Simulation summary

With GGA-PBE, we obtain for IrCoNiSi$_6$ (P3m1) a density of states within about 0.2 eV of the Fermi level of 0.230 states/eV per atom. With GGA-PBEsol, we obtain for TaVS5 (I4mm) (at 0.5 GPa) a density of states within about 0.2 eV of the Fermi level of 0.565 states/eV per atom. Calculations on PdNiGe2 (Pmn21) (+1% uniaxial strain along [001]) with GGA-PBEsol yield a density of states within about 0.2 eV of the Fermi level of 0.318 states/eV per atom, an energy relative to the unstrained cell of 0.490 meV/atom and a uniaxial stress, positive in tension of 1.092 GPa. Calculations on YbIn$_2$Sb$_2$ (P$\bar{3}$m1) with r²SCAN yield a density of states within about 0.2 eV of the Fermi level of 0.519 states/eV per atom. With GGA-PBEsol, we obtain for AlCu (P4/mmm) (-1.5% uniaxial strain along [110]) a density of states within about 0.2 eV of the Fermi level of 0.336 states/eV per atom, a mean Fermi velocity of 9.288 10⁵ m/s, an energy relative to the unstrained cell of 1.477 meV/atom and a uniaxial stress, positive in tension of -1.717 GPa. With DFT-LDA, we obtain for Nb$_2$CoNi (Pmmm) a density of states within about 0.2 eV of the Fermi level of 1.071 states/eV per atom and a mean Fermi velocity of 3.663 10⁵ m/s. Calculations on Cd$_3$STe$_2$ (P$\bar{3}$m1) with WC yield a density of states within about 0.2 eV of the Fermi level of 0.288 states/eV per atom. Calculations on Zr3NbC4 (R-3m) (+1% biaxial strain in the (0001) plane) with GGA-PBEsol yield a density of states within about 0.2 eV of the Fermi level of 0.272 states/eV per atom, an energy relative to the unstrained cell of 3.865 meV/atom and a mean in-plane stress, positive in tension of 5.163 GPa. Calculations on a nanosheet of Mo$_3$Nb$_2$VS$_{12}$ (-1.5% biaxial strain in its plane) with GGA-PBE yield a density of states within about 0.2 eV of the Fermi level of 0.523 states/eV per atom, an energy relative to the unstrained cell of 6.575 meV/atom and a mean in-plane stress, positive in tension of -2.290 N/m. Calculations on full-Heusler MnFe$_2$Si (+2.4% uniaxial strain along [111]) with GGA-PBE yield a density of states within about 0.2 eV of the Fermi level of 1.006 states/eV per atom, a mean Fermi velocity of 1.283 10⁵ m/s, a spin polarisation near the Fermi level of 98.20 % and a largest spin moment on one atom of 2.441 μB. With r²SCAN, we obtain for FePtNi$_4$ (P3m1) a density of states within about 0.2 eV of the Fermi level of 1.097 states/eV per atom, a spin polarisation near the Fermi level of -73.35 % and a largest spin moment on one atom of 2.871 μB. With r²SCAN, we obtain for BaNi$_2$As$_2$ (C2/m) (+0.8% biaxial strain in the (001) plane) a density of states within about 0.2 eV of the Fermi level of 0.657 states/eV per atom.